DFT results

- NbV2C2 [R-3m, rhombohedral]: HSE (remark: without LO-TO splitting) highest phonon wavenumber at q = 0 (without LO–TO splitting) 663 cm^-1
- Pb2ZnSnSe4 [P2/m]: r²SCAN average volume per atom 26.1 Å^3/atom
- ordered CaSe0.25Te0.75 [R3m, rhombohedral]: r²SCAN lowest ω_opt(Γ) (< 0 if imaginary) 16.87 cm^-1
- Ni2CuIn [I4/mmm, tetragonal]: GGA-PBEsol (remark: without LO-TO splitting) highest phonon wavenumber at q = 0 (without LO–TO splitting) 253 cm^-1
- ZrPd2Zn [I4/mmm, tetragonal]: r2SCAN+SOC electronic density of states near the Fermi level (within about 0.2 eV) 0.669 states/eV per atom, Fermi velocity averaged over the Fermi surface 1.735 10⁵ m/s
- W4Rh [I4/m, tetragonal]: r²SCAN D_calc 17.84 g/cm^3, mean nearest-neighbour distance 2.705 Å, a 6.999 Å, c-axis length 3.185 Å, mean distance d_avg of the 8 nearest atoms from the W site 2.718 Å
- Mg2CuAlSe4 [I-42m, tetragonal], +1.5% biaxial strain in the (100) plane: r²SCAN average volume per atom 24.1 Å^3/atom
- NbRu5Al4 [P4/mmm, tetragonal]: PET-MAD-S 1.6 (machine-learned potential) average volume per atom 13.9 Å^3/atom